## Ag5AuCu2 [I4/mmm]
DFT (r2SCAN) results
c-axis electron-phonon resistivity at 300 K: 3.388 uOhm cm
electron mean free path at 300 K: 29.84 nm